tetragonal C2 Si1 Ti1 (P-4m2, tetragonal) / PET-MAD-S 1.6 (machine-learned potential) / bulk modulus B 189 GPa
rock salt barium sulphide, (001) plane strained biaxially by -1% / GW (G0W0 from PBE) / computed smallest direct gap 3.641 eV [experiment: unstrained BaS (NaCl structure, Fm-3m): smallest direct gap = 3.94 eV (2 K, at X)]
tetragonal Ag1 Mo1 (P4/nmm, tetragonal) / PET-OMAD-S (machine-learned potential) / lowest q = 0 optical phonon frequency ν_opt (minus sign if imaginary) 84.22 cm⁻¹
Na3ScIn2S6 (C2/m) / PBEsol (remark: doubtful) / conduction-band effective mass 0.58 m_e
CdSeO3 (R-3c) / r2SCAN / mean density of states in a window of roughly ±0.2 eV centred on E_F 0.705 states/eV per atom
rhombohedral F6 Pd1 Zn1 (R-3, rhombohedral) / PBEsol (remark: without LO-TO splitting) / highest-frequency Γ mode without LO–TO splitting 576 cm⁻¹
C54-titanium disilicide, under biaxial strain of +2% in the (001) plane, other dimensions fixed / r2SCAN / mean density of states in a window of roughly ±0.2 eV centred on E_F 0.346 states/eV per atom / directionally averaged bare plasma frequency 5.151 eV / ρ_0λ averaged over transport directions 12.85 10⁻¹⁶ Ω m² / E_strained − E_unstrained 11.70 meV/atom / direction-averaged in-plane stress σ_ip (positive for tension) 6.374 GPa [experiment: unstrained TiSi2 (Fddd): plasma energy = 4.2 eV (optical)]
nickeline (nickel arsenide) / PET-MAD-S 1.6 (machine-learned potential) / lowest q = 0 optical phonon frequency ν_opt (minus sign if imaginary) 113.6 cm⁻¹
Ga2BP3 (P3m1) / PBEsol (remark: doubtful) / average ε_∞ 10.75 / static refractive index n(0) averaged over directions 3.278
trigonal Ge1 Ta1 V1 (P3m1, trigonal) / PET-MAD-S 1.6 (machine-learned potential) / modulus of rigidity (Hill average) 47.99 GPa / Hill-averaged Young's modulus 131.3 GPa / c11 223.6 GPa / c12 118.4 GPa / c13 137.4 GPa / c33 277.3 GPa
rhombohedral Li1 S2 Sc1 (R-3m, rhombohedral) / r2SCAN / computed band gap E_g 1.90 eV
tetragonal B3 N2 P1 (I-4m2, tetragonal) / LDA / computed band gap E_g 1.27 eV